DFT results

With DFT (r2SCAN), we obtain for Sn3Ni12Cr (P4/mmm, tetragonal) (remark: doubtful: it includes the strain energy of another functional's geometry) an E_form of -0.09 eV atom⁻¹. With MACE-MPA-0 (machine-learned potential), we obtain for SnAuNi (I4/mmm, tetragonal) a C44 of 13.21 GPa, a Poisson's ratio νH in the Hill approximation of 0.400, a longitudinal wave velocity of the polycrystalline aggregate of 3.194 km s⁻¹, a transverse elastic wave velocity in the polycrystal of 1.306 km s⁻¹ and a Debye temperature from elastic constants of 168.6 K. Calculations on Pd3CoY2 (R-3m, rhombohedral) with DFT (PBEsol) yield an E_form of -0.62 eV atom⁻¹. With vdW-DF-cx, we obtain for PbCuLa (P63mc, hexagonal) ((10-10)-plane biaxial strain: +1.5%) an electronic DOS in a window of about ±0.2 eV centered on the Fermi energy of 0.238 states/eV per atom. With DFT (PBEsol), we obtain for SrRbCsH4 (Cmcm, orthorhombic) (lattice parameters set to CsRbCaH4 values) an avg. NN distance rNN of 2.456 Å and an average distance from the Sr site to its 6 nearest neighbors of 2.305 Å. With DFT (PBEsol), we obtain for PdNiFe8Mn4 (C2, monoclinic) (remark: doubtful) an atomic volume of 10.8 Å³ per atom. Calculations on Na3Ag3Sb2 (R-3m) with DFT (PBEsol) yield a median ħω of optical transitions of 1.794 eV. With r²SCAN+D3(BJ)-ATM, we obtain for SnLu2Se (R-3m, rhombohedral) an E_form of -1.29 eV atom⁻¹.